r2SCAN+rVV10 gives the band of the rock of CH3 bonded to Si (the highest in wavenumber of 3 such; 3 modes per cell) at the reacting site before the step O-SiMe3* + ZnEt2 → O-ZnEt* + SiMe3Et (earlier: SiMe3(NMe2) binds at O-H and loses NMe2 as HNMe2) on OH-terminated α-cristobalite SiO2(101) with 4.9 single Si-OH groups per nm² (simulation cell of 1.6 nm²) (remark: not checked against measurements) an infrared intensity I⊥ (per cell, field perpendicular to the surface plane) of 33 km/mol.